Simulation summary

| Formula | Symmetry | Case | Theory | Remark | Result |
|---|---|---|---|---|---|
| Mo2Se3Te | No. 156 | Bi_Se (site 2 of 3), 1 of 12 replaced | B3LYP | doubtful | net μ_spin per cell 0.500 μB; maximum site-projected spin moment 0.107 μB |
| ZrMo3Te8 | Pm | - | rVV10 | - | average distance from Mo to its 8 nearest neighbors 2.867 Å |
| ScBSO2 | No. 9 | - | MACE-MPA-0 (machine-learned potential) | - | mean atomic volume 12.7 Å³/atom |
| Ag2Ni3Sn2 | No. 8 | (010) facet, d_slab = 10.0 Å | DFT (LDA) | doubtful: it includes the strain energy of another functional's geometry | γ_surf 1.35 J/m2 |
| NiFe | No. 123 | (110) facet, d_slab = 3.4 Å | DFT-PBEsol | - | E_vac − EF 4.67 eV |
| WSTe | - | freestanding sheet | DFT-r2SCAN | doubtful | VBM depth below vacuum 5.87 eV |
| CuZn | R-3m | (10-10) surface, 5.3 Å film | DFT-PBEsol | - | E_vac − EF 4.36 eV |
| tungsten digermanide | No. 139 | (001) facet, d_slab = 12.4 Å | DFT-PBE | - | E_vac − EF 4.46 eV |
| titanium carbide | No. 194 | N_C, 1 of 16 replaced | DFT-PBE | - | lattice parameter along the a axis 3.606 Å; c-axis lattice parameter 4.282 Å; average of the 5 shortest interatomic distances from the doping site 2.096 Å; volumetric strain based on volume per atom -0.580 % |
| Ga4Te3Se | No. 156 | Cd_Ga (site 3 of 4), 25% Cd substitution | r²SCAN+D3(BJ) | - | lattice parameter along the a axis 4.012 Å; c-axis lattice parameter 16.76 Å; average of the 4 shortest interatomic distances from the doping site 2.752 Å; volumetric strain based on volume per atom 0.987 % |
| c-silicon | - | (110) facet, slab thickness 17.4 Å, H-passivated | SCAN | - | CBM depth below vacuum 3.73 eV |
| HgZnSSe | No. 156 | (11-20) facet, d_slab = 8.1 Å | MACE-MPA-0 (machine-learned potential) | - | γ_surf 0.19 J/m2 |